{"formula": "LiAu(IO₃)₄", "sg": "P1̄", "xc": "HSE06", "computed band gap [eV]": 3.10}
{"formula": "TeOF₂", "sg": "Pnna", "xc": "r2SCAN+rVV10", "computed band gap [eV]": 3.55}
{"formula": "Fe2As3P", "sg": "Pm", "xc": "HSE06", "computed band gap [eV]": 1.24}
{"formula": "CaMg₃", "sg": "Cmcm", "xc": "r2SCAN", "computed band gap [eV]": 0.00}
{"formula": "CsMo6Te7", "sg": "R-3", "xc": "HSE06", "computed band gap [eV]": 0.00}
{"formula": "SrTeO4", "sg": "Pbcn", "xc": "GW (G0W0@r2SCAN)", "computed band gap [eV]": 5.36}
{"formula": "Tl₂Mn₂InSe₆", "sg": "C2/m", "xc": "HSE06", "computed band gap [eV]": 0.00}
{"formula": "Sc₄OsCl₄", "sg": "C2/c", "xc": "HSE06", "computed band gap [eV]": 1.43}
{"formula": "GdIrIn", "sg": "P-62m", "xc": "r2SCAN", "computed band gap [eV]": 0.00}
{"formula": "TlInF₆", "sg": "P3̄1c", "xc": "HSE06", "computed band gap [eV]": 4.66}
{"formula": "C34H20", "sg": "C2", "xc": "HSE06", "computed band gap [eV]": 2.89}
{"formula": "MgNi₄Si₆", "sg": "I4̄2m", "xc": "r2SCAN", "computed band gap [eV]": 0.00}
{"formula": "C₈H₅ClO₃", "sg": "P2₁/c", "xc": "HSE06", "computed band gap [eV]": 3.25}
{"formula": "GaTiF₅", "sg": "C2/c", "xc": "HSE06", "computed band gap [eV]": 2.71}
{"formula": "Pd₅Si₃", "sg": "C2/c", "xc": "r2SCAN", "computed band gap [eV]": 0.00}
{"formula": "MgV₆O₁₅", "sg": "Cm", "xc": "HSE06", "computed band gap [eV]": 0.00}
{"formula": "thorianite (ThO₂)", "xc": "HSE06", "computed band gap [eV]": 6.12, "experiment": "band gap 5.75 eV"}
{"formula": "TlAsBr4", "sg": "C2/c", "xc": "r2SCAN+rVV10", "computed band gap [eV]": 2.32}
{"formula": "CoCrPaO6", "sg": "P-1", "xc": "HSE06", "computed band gap [eV]": 2.08}
{"formula": "C3H9ClN2O2", "sg": "P21", "xc": "r2SCAN+rVV10", "computed band gap [eV]": 5.50}
{"formula": "Ag₃PdF₈", "sg": "R3̄m", "xc": "HSE06", "computed band gap [eV]": 0.00}
{"formula": "Li₃NiOF₃", "sg": "P4/mmm", "xc": "r2SCAN+U", "computed band gap [eV]": 3.44}
{"formula": "ordered Mg₀.₁₂₅Zn₀.₈₇₅Se", "sg": "F4̄3m", "xc": "HSE06", "computed band gap [eV]": 2.49}
{"formula": "TiWB₂", "sg": "Amm2", "xc": "r2SCAN", "computed band gap [eV]": 0.00}
{"formula": "Ti₂Te", "sg": "I4/mmm", "xc": "HSE06", "computed band gap [eV]": 0.00}
{"formula": "KNaUBr₆", "sg": "P3̄1c", "xc": "HSE06", "computed band gap [eV]": 3.16}
{"formula": "AgTeOF₃", "sg": "P4₂/n", "xc": "HSE06", "computed band gap [eV]": 4.56}
{"formula": "BiTaO4", "sg": "Pnc2", "xc": "HSE06", "computed band gap [eV]": 4.49, "experiment": "BiTaO4 (phase not stated): band gap 2.7 eV"}
{"formula": "Rb₂PdBr₂Cl₂", "sg": "Cmmm", "xc": "HSE06", "computed band gap [eV]": 2.72}
{"formula": "CuIn₂F₈", "sg": "C2/m", "xc": "r2SCAN+U", "computed band gap [eV]": 2.99}
{"formula": "RbTi₂OSe₂", "sg": "P4/mmm", "xc": "HSE06", "computed band gap [eV]": 0.00}
{"formula": "ordered Hf₀.₇₅Ti₀.₂₅Pd₃", "sg": "P4/mmm", "xc": "r2SCAN", "computed band gap [eV]": 0.00}